r²SCAN + spin-orbit coupling gives electrons in Ti2Ba5N6 in P-1 a (PF/τ)_max (300 K) of 4.5 ×10¹⁰ W/(m K² s), a (PF/τ)_max (600 K) of 11 ×10¹⁰ W/(m K² s) and a (PF/τ)_max (900 K) of 16 ×10¹⁰ W/(m K² s). HSE06 + spin-orbit coupling gives holes in AgTaO3 in R-3c a (PF/τ)_max (300 K) of 28 ×10¹⁰ W/(m K² s), a (PF/τ)_max (600 K) of 34 ×10¹⁰ W/(m K² s) and a (PF/τ)_max (900 K) of 34 ×10¹⁰ W/(m K² s). r²SCAN+U+rVV10 predicts that VNaCs2Cl6 in Fm-3m has an E_f of -2.02 eV atom⁻¹. r2SCAN meta-GGA gives Pb2K2Ge2O7 in P-3 a specific heat capacity at constant volume cV (T = 298 K) of 0.348 kJ/(kg K). r²SCAN+rVV10 predicts that CoNb2S6 in P-1 (at 300 K) has a frequency below which phonons contribute 50% of κL of 74 1/cm and a frequency below which phonons contribute 90% of κL of 189 1/cm. r2SCAN meta-GGA gives LiAlSiO4·H2O in Pna21 a high-frequency dielectric constant of 2.33, an ionic contribution to the dielectric constant of 3.66, an optical index n of 1.53, a birefringence δ of 0.030, a normal-incidence reflectivity from ε∞ of 0.044 and an αel of 7.74 Å³ per formula unit. r²SCAN + spin-orbit coupling gives holes in CsLuS2 in R-3m a (PF/τ)_max (300 K) of 7.9 ×10¹⁰ W/(m K² s), a (PF/τ)_max (600 K) of 26 ×10¹⁰ W/(m K² s) and a (PF/τ)_max (900 K) of 47 ×10¹⁰ W/(m K² s). r2SCAN meta-GGA predicts that the Pt 4f core level of ZnPtNiTi in I-4m2 (reference: platinum, in space group 225) has a binding energy relative to the Fermi level of 72.56 eV, a XPS chemical shift of 1.49 eV, a core-level binding energy shift due to initial-state effects of 0.86 eV and a screening correction to the initial-state core-level shift of 0.63 eV.